First-principles data

Calculations on a Ga DB (N_3 back-bonds) with added Br, SiO2 on polar GaN, near-interface (0.7 Å into the GaN from its (0001) gallium-face interface with SiO2 (interface 1)) with HSE06 hybrid DFT (remark: one site in one model; a lower structure may be missing; the passivant also bonds to other atoms; the passivant doesn't stay bonded at the defect; the defect moves or rebonds away from this site; this method missed its lab check) yield a thermodynamic charge transition level ε(+2/0) referenced to the GaN valence band maximum of 0.60 eV. Calculations on nitrogen vacancy near the interface of (1-100)-oriented GaN with Si3N4 (1.6 Å inside the GaN layer from interface no. 2, 4-fold Ga coordination) with HSE06 hybrid DFT (remark: one site in one model; a metastable level; this method missed its lab check) yield a thermodynamic charge transition level ε(+2/+1) referenced to the GaN valence band maximum of 0.71 eV, an energy from the +2/+1 defect transition level up to the GaN CBM of 2.50 eV, a +2/+1 trap level above the valence band edge of amorphous Si3N4 of -0.30 eV and a depth of the (+2/+1) defect level below the conduction band edge of amorphous Si3N4 of 4.74 eV. With TASK, we obtain for the C_N defect near the Al2O3-on-GaN(0001) interface (1.5 Å into the GaN from its (0001) gallium-face interface with Al2O3 (interface 1)) (remark: one site in one model; includes a wider rearrangement of the stack; its depth differs with its charge; the same calculation in HSE06 missed its lab check) a thermodynamic charge transition level ε(+3/-1) referenced to the GaN valence band maximum of 0.06 eV.